DFT results

Compound & Case & Method & Remark & Result \\
\hline
luzonite AlGa3As4 & Ga-site Rh, chemically ordered alloy & r²SCAN & this charge state isn't settled & nearest-neighbour Rh–As distance, charge state 0 2.42 Å; displacement of Rh from the lattice site in charge state 0 0.01 Å; nearest-neighbour Rh–As distance, charge state -1 2.43 Å; displacement of Rh from the lattice site in charge state -1 0.01 Å \\
CuAu-ordered AlGaAs2 & Al-site Rh, chemically ordered alloy & HSE & - & nearest-neighbour Rh–As distance, charge state +2 2.36 Å; displacement of Rh from the lattice site in charge state +2 0.07 Å; nearest-neighbour Rh–As distance, charge state +1 2.38 Å; displacement of Rh from the lattice site in charge state +1 0.05 Å; nearest-neighbour Rh–As distance, charge state 0 2.39 Å; displacement of Rh from the lattice site in charge state 0 0.01 Å \\